Simulation summary

Crystal	Space group	System	Theory	Remark	Calculated smallest direct gap [eV]
Cu2SnTe3	Imm2	-	HSE12s	doubtful	0.401
PF3	Ama2	-	r²SCAN+D3(BJ)	-	6.322
ordered K1.5Na0.5O	P-4m2	-	HSEsol	-	2.997
AgRhO2	P63/mmc	in the unit cell of AuRhO2	M05-2X	-	6.200
Ba3In4O9	R-3	in the unit cell of Ba3Sc4O9	DD-r²SCANH	-	4.510
CsHgBiBr3Cl3	P1	-	SOGGA	-	2.764
Ga3AlPSb3	Cm	+2% biaxial (010) strain at constant perpendicular cell length	B1WC	-	0.586
Cd2PbSTe2	P3m1	-	HISS	-	1.321
Na5CuSb2	R-3m	-	LDA (VWN)	-	0.670
RbBe2F5	C2	-	MS0	-	8.063
MgS	P42/mnm	(110)-plane biaxial strain: -1%	hybrid DFT (HSE06)	-	4.516
CsIrS2	R3m	-	GW (G₀W₀@r²SCAN)	-	2.278